1. m-ZrO2 (space group P21/c) with substitutional Al at 6.25% and Ce at 3.12% of cation sites plus charge-compensating vacancies at 1.56% of O sites, 0 GPa, Zr29Al2CeO63 quasirandom supercell, single configuration: DFT (PBEsol) (remark: not checked against measurements) shortest cell edge in the pseudocubic setting 5.127 Å, intermediate edge length of the pseudocubic cell 5.185 Å, max(apc, bpc, cpc) 5.283 Å
2. amorphous Ga-Zn-O with Ga:Zn = 1:1, Ga atom (neighbours O at 1.87, 1.92, 1.99 and 2.21 Å; nearest metal Ga at 2.89 Å; 1.8 Å from the defect) with the most spin in its sphere at an O vacancy (charge +1; the missing O was bonded to 2 Ga and 1 Zn; nearest metals Ga at 1.8 Å, Zn at 2.0 Å, Ga at 2.7 Å, Ga at 3.5 Å and Ga at 3.6 Å): HSE06 on r2SCAN geometries (remark: not checked against measurements; a learned potential made the glass; this method's Ga and In couplings were 30 to 70% too small in two measured radicals; the isotropic part lacks core polarization; this form is never the stable one in HSE06) Ga-69 isotropic HFCC 2739 MHz, ⁶⁹Ga principal hyperfine coupling (smallest in magnitude) 2664 MHz, ⁶⁹Ga HFC tensor principal value of intermediate magnitude 2665 MHz, ⁶⁹Ga hyperfine principal value (largest in magnitude) 2888 MHz
3. hydrolysis of the Si–H bond of Si(OH)F2-H in water, associative mechanism, in pure water, 3 extra water molecules treated explicitly: PBE0-D3(BJ)/SMD//B3LYP-D4 (remark: this method missed its lab check) Gibbs free energy barrier at 25 °C (largest rise from the reactants or any preceding minimum) 67.7 kJ mol⁻¹, lg(k/s⁻¹) per bond from Eyring theory in pure H2O at 25 °C 0.9
4. Ag single atom on free-standing graphene with a V_C defect whose 3 nearest-neighbour atoms are substituted by N: rev-vdW-DF2 on r2SCAN+rVV10 geometries (remark: the same calculation in r2SCAN+rVV10 missed its lab check) binding strength at the deepest site, measured from the isolated atom (positive if bound) 1.96 eV, saddle-point energy for permeation relative to the free atom 2.31 eV, energy of the lowest-energy site referenced to the adatom on the pristine sheet -1.80 eV, saddle-point energy for permeation through the sheet, relative to an adatom on the pristine sheet 2.47 eV
5. amorphous In-Ga-Zn oxide (In:Ga:Zn = 1:3:2), O atom (bonded to 2 In and 1 Ga; 2.78 Å from the defect) at interstitial H (charge +1; as a hydroxyl; nearest metals Ga at 2.4 Å, Ga at 2.5 Å, Ga at 2.5 Å, Ga at 2.7 Å and In at 3.2 Å): LAK on r2SCAN geometries (remark: such values missed their lab check; a learned potential made the glass) nuclear quadrupole coupling constant C_Q of ¹⁷O 3.76 MHz
6. Si(111), with one H on each top Si atom, etch step (*Si)SiF3 + HF(g) + H2O(g) → *SiH + H2O(g) + SiF4(g) (HF breaking the last Si-Si back bond, with H2O as the proton's relay; once the site has reacted with 2 HF), 1.15 nm² cell: HSE06-D3(BJ)//r2SCAN+rVV10 (remark: not checked against measurements; the product probably lies well above its usual form) net reaction energy including product desorption, relative to the separated reactants -0.76 eV
7. free-standing α-PbO2-type (Pbcn) TiO2(001) slab with 2 cation layers, orientation given in the axes of a 4.5 × 5.5 × 4.9 Å cell, both faces clean: r2SCAN+rVV10 (remark: not checked against measurements; the film left that phase as it relaxed, and what it became depends on the search) effective coordination number (ECN) in cation layer 1 from the surface, top and bottom averaged 4.2
8. monoclinic (P21/c) HfO2 with V on 12.5% of the cation sites and N on 6.25% of the anion sites, stress-free, one quasi-random Hf28V4O60N4 cell: r2SCAN+rVV10 effective number of nearest neighbors of N 1.0, average bond length lav of N 1.638 Å
9. ScAl7N8 (space group #8), Ni-on-Sc substitution, alloy with an ordered atomic arrangement: DD-RSH-CAM (remark: this method missed its lab check) most positive stable charge state 1 e, lower end of the stable charge-state range -1 e
10. amorphous Ta2O5 with 4.7 OH/nm², reaction [C4H9S]* + MoO2Cl2 → Cl* + [C4H9S]MoO2Cl at a full inhibitor layer of butanethiol (bound by BuSH + OH* → C4H9S* + H2O; 3.1 per nm²), less one molecule per cell,, in-plane cell area 1.27 nm², pressure of the gas 10 Pa: transition-state theory on rev-vdW-DF2//r2SCAN+rVV10 (remark: not checked against measurements; one patch of a glass that a learned potential made; the slab has a lower form; with estimated vibrations) Arrhenius activation energy of the surface reaction starting from the adsorbed state at 400 °C 0.39 eV, log10(k/s⁻¹) from the adsorbed state at 400 °C 10.0, log10 of the back-reaction rate constant in s⁻¹ at 400 °C 9.4, log10 of the reactive sticking probability at 400 °C -2.2
11. underdense amorphous InGaZnO4 of density 4.75 g/cm³, In atom (neighbours O at 2.08, 2.08, 2.12, 2.24, 2.28 and 2.39 Å; nearest metal Ga at 3.01 Å), melt-quench model no. 2, without defects: DFT (r2SCAN) (remark: not checked against measurements; a learned potential made the glass) initial-state indium 1s core-electron binding energy minus its mean value in the film without defects -0.53 eV
12. Ir(CH3C(O)CHC(CH2)O)(CO)2 adsorbed on a (110)-oriented IrAl substrate with a mixed Al/Ir terminating layer: rev-vdW-DF2 (remark: this method missed its lab check) E_f (vs. Ir(s), CH4(g), H2O(g), H2(g)) 7.09 eV
13. aqueous [GaF4(H2O)2]⁻, octahedral, singlet: ωB97M-V/SMD//B3LYP-D4 with 12 explicit outer waters intrinsic atomic orbital charge summed over the explicit outer waters -0.06 e
14. asymmetric 27.8° grain boundary (2 -8 7)/(-10 4 1) (Σ13) in CsCl-type NiAl: r2SCAN + Landauer transport (remark: this method missed its lab check on pure metals' clean boundaries; a form of nearly equal energy has another resistance) RA product 0.672 fΩ m², average electron reflection coefficient, incident from the (2 -8 7) grain 41.6 %, average electron reflection coefficient, incident from the (-10 4 1) grain 39.8 %, conductance per area from the Landauer formula 0.6060 ×10¹⁵ S/m²
15. ZnO (space group P6_3mc) doped with 5.9×10²⁰ cm⁻³ of Se replacing 1.39% of the O atoms, non-SOC calculation, ordered array of neutral impurities, host at its undoped r2SCAN lattice constants: LAK on r2SCAN geometries (remark: not checked against measurements) shift of the valence band maximum on doping, referenced to the host atomic cores 0.037 eV, valence-band-edge spectral weight after doping 93 %, Se contribution to the valence band maximum 8.2 %, ΔE_CBM (doped minus undoped, host cores aligned) 0.054 eV, spectral weight retained by the conduction band edge 98 %, Se character of the CBM 0.7 %
16. Ti(SiH3)4(g) dissociating to Ti(SiH3)3(g) and SiH3(g): r2SCAN-D4//ωB97X-D3(BJ) (remark: not checked against measurements) BDE(0 K) 1.77 eV
17. reaction PH* → H* + P* on Mo/N-terminated β-Mo2N(001): r2SCAN+rVV10//rev-vdW-DF2 (remark: the same calculation in rev-vdW-DF2 missed its lab check; the program warned about an electronic state; the saddle is mainly another motion than the bond's breaking) activation barrier relative to the adsorbed reactant 0.28 eV
18. pristine Cu(111), (cyclopentadienyl)tris(dimethylamido)hafnium adsorbed on a full inhibitor layer of methanethiol (bound by MeSH → CH3S* + ½ H2; 6.1 per nm²), simulation cell cross-section 1.48 nm²: r2SCAN+rVV10 (remark: not checked against measurements) non-dissociative adsorption energy (negative if bound) -0.75 eV
19. vacuum-separated HfO2 (100) slab containing 8 cation planes and constructed from the tetragonal structure (space group P42/nmc), both surfaces with 3 × (2 F in place of one O) per 37 Å² cell each, indexed to a 3.6 Å × 3.6 Å × 5.2 Å cell: r2SCAN+rVV10 (remark: not checked against measurements; it may have no barrier to the lower form; only metastable) average bond distance in metal layer 1 counting from the face with the higher vacuum energy 2.051 Å, average bond distance in metal layer 2 counting from the face with the higher vacuum energy 2.139 Å, average bond distance in metal layer 3 counting from the face with the higher vacuum energy 2.136 Å, average bond distance in metal layer 4 counting from the face with the higher vacuum energy 2.147 Å, average bond distance in metal layer 5 counting from the face with the higher vacuum energy 2.148 Å, average bond distance in metal layer 6 counting from the face with the higher vacuum energy 2.158 Å
20. TiP-type zirconium monoarsenide (space group #194), relaxed using the r2SCAN functional: PBEsol + Boltzmann transport with a constant mean free path (remark: not checked against measurements) orbital magnetoresistance with the field perpendicular to the current (three-axis average, field × mean free path = 100 T nm) 4.1 %, orbital magnetoresistance with the field perpendicular to the current (three-axis average, field × mean free path = 1000 T nm) 100 %, orbital LMR at B × MFP = 100 T nm (mean of three axes) 2.3 %, orbital LMR at B × MFP = 1000 T nm (mean of three axes) 36 %
21. Y:ZrO2 (polar Pca2_1, 12.5% cation substitution, dopants clustered on adjacent sites, compensating vacancies on 3.12% of O sites), unclamped Zr28Y4O62 supercell, homogeneous polarization inversion via centrosymmetric Pbcm, O shifting across the cation planes: HSE06 on r2SCAN+rVV10 geometries (remark: the polar phase is strongly distorted) calculated band gap (at the transition state) 4.76 eV
22. Pca2₁ Hf0.25Zr0.75O2 with an uncompensated oxygen-vacancy concentration of 3.12% of the O sublattice, zero stress, single Zr24Hf8O62 SQS, homogeneous polarization switching via Pbcm, O ions crossing the cation planes: r2SCAN+rVV10 average volume per cation in the transition-state structure 32.47 Å³, calculated band gap (at the transition state) 1.95 eV
23. CN* on Rh(211), cell cross-section 1.07 nm^2: rev-vdW-DF2 φ (coverage 5.6 nm⁻²) 6.73 eV, average net Bader charge on each adsorbate at 5.6 nm^-2 -0.56 e, φ (coverage 7.5 nm⁻²) 7.20 eV, average net Bader charge on each adsorbate at 7.5 nm^-2 -0.53 e, φ (coverage 8.4 nm⁻²) 7.28 eV, average net Bader charge on each adsorbate at 8.4 nm^-2 -0.52 e
24. a regular Si-Si bond with added F near the interface of SiO2 on Si(001), 0.2 Å into the amorphous SiO2 from interface 2: HISS (remark: one site in one model; shallow levels aren't counted; the passivant doesn't stay bonded at the defect) preferred charge state for a Fermi level at the Si valence-band edge 1 e, stable defect charge at the n-type limit of the Si gap (EF = E_CBM) -1 e